r²SCAN on HSE06 geometries run on sapphire (Al₂O₃), complex of a Hf substitutional on Al and a Hf substitutional on Al, charge -1, spin 1/2, about Ci symmetry, nucleus: O with 3 Al at 1.83 to 2.11 Å and 1 Hf at 2.13 Å, 2.13 Å from the atom with the most spin, mean of 2 alike finished: ¹⁷O C_Q = 2.67 MHz, spin density integrated over the atom's Voronoi cell = 0.052 electrons
r²SCAN on HSE06 geometries run on HfO2 (Pca21), Mg on Hf's site next to Ti on Hf's site, charge -1, spin 1/2, about C1 symmetry, nucleus: O with 3 Hf at 2.05 to 2.15 Å, 2.76 Å from the atom with the most spin (remark: this charge is never the stable one; the electron may be partly the host's own) finished: ¹⁷O C_Q = 2.19 MHz, spin density integrated over the atom's Voronoi cell = 0.025 electrons